Calculated properties

- N on C's site with added H near the interface of SiO2 on 4H-SiC(11-20), depth 2.4 Å in 4H-SiC, interface 1: HISS (remark: one site in one model; a metastable level in HSE06; the passivant doesn't stay bonded at the defect; the same calculation in HSE06 missed its lab check) +1/0 trap level above the valence band edge of 4H-SiC 0.39 eV